First-principles data

reactant complex of the gas-phase oxidative addition MoCp(CO)(NO) + CH3CH2I → Mo(C2H5)CpI(CO)(NO), multiplicity = 1 | ωB97X-D3(BJ) (ωB97X-V for some structures) | entropy with respect to the infinitely separated reactants (298 K, 1 bar) -175.6 J/(mol K)
product complex of the gas-phase ligand exchange Ni(CH2CHCH2)Cp + SiH2Cl2 → NiHCp + SiHCl2CH2CHCH2, multiplicity = 1 | ωB97X-D3(BJ) | entropy with respect to the infinitely separated reactants (298 K, 1 bar) -176.1 J/(mol K) | Hirshfeld partial charge summed over the first reactant's atoms 0.03 e
product complex of the gas-phase abstraction WH2Cp2 + H → WHCp2 + H2, calculated as a doublet | ωB97X-D3(BJ) | entropy with respect to the infinitely separated reactants (298 K, 1 bar) -48.6 J/(mol K) | Hirshfeld partial charge summed over the first reactant's atoms 0.01 e | net spin population on the first reactant fragment 0.99
product complex of the gas-phase oxygen transfer RhCl(CO) + N2O → RhOCl(CO) + N2, triplet state | ωB97X-D3(BJ) | entropy with respect to the infinitely separated reactants (298 K, 1 bar) -118.9 J/(mol K) | internuclear distance R(Rh–N) of the additional bond between the two reactant fragments 2.15 angstrom | Mayer bond order of the extra rhodium–nitrogen bond connecting the two reactant fragments 0.28 | internuclear distance R(Cl–O) of the additional bond between the two reactant fragments 4.06 angstrom | Mayer bond order of the extra chlorine–oxygen bond connecting the two reactant fragments 0.12 | Hirshfeld partial charge summed over the first reactant's atoms 0.14 e
the reactant complex of the gas-phase ligand exchange MoH2Cp2 + Zn(C2H5)2 → MoH(C2H5)Cp2 + ZnH(C2H5), singlet | ωB97X-D3(BJ) | entropy with respect to the infinitely separated reactants (298 K, 1 bar) -189.8 J/(mol K) | internuclear distance R(Mo–Zn) of the additional bond between the two reactant fragments 3.00 angstrom | Mayer bond order of the extra molybdenum–zinc bond connecting the two reactant fragments 0.24 | internuclear distance R(H–Zn) of the additional bond between the two reactant fragments 2.06 angstrom | Mayer bond order of the extra hydrogen–zinc bond connecting the two reactant fragments 0.14 | Hirshfeld partial charge summed over the first reactant's atoms 0.25 e
prereaction complex for gas-phase formation of SiHCl2NHN(CH3)2 and H2 from SiH2Cl2 and (CH3)2NNH2 by protonolysis, multiplicity = 1 | ωB97X-D3(BJ) | entropy with respect to the infinitely separated reactants (298 K, 1 bar) -169.8 J/(mol K) | Hirshfeld partial charge summed over the first reactant's atoms -0.22 e
intermediate of the gas-phase reaction Hf(CH3O)3Cp + Si(NH2)4 → Hf(CH3O)3(NH2) + Si(NH2)3(cyclo[CHCHCHCHCH]), singlet, with both the old and the new bonds; second reactant: a molecular model of an amino group; surface modeled: silicon nitride | ωB97X-D3(BJ) | entropy with respect to the infinitely separated reactants (298 K, 1 bar) -210.2 J/(mol K) | internuclear distance R(Hf–N) of the additional bond between the two reactant fragments 2.33 angstrom | Mayer bond order of the extra hafnium–nitrogen bond connecting the two reactant fragments 0.46 | Hirshfeld partial charge summed over the first reactant's atoms -0.01 e
reactant complex of the gas-phase abstraction Pt(CH3)3Cp + OH → Pt(CH2)(CH3)2Cp + H2O, calculated as a doublet | ωB97X-D3(BJ) | entropy with respect to the infinitely separated reactants (298 K, 1 bar) -128.0 J/(mol K) | Hirshfeld partial charge summed over the first reactant's atoms 0.03 e | net spin population on the first reactant fragment 0.04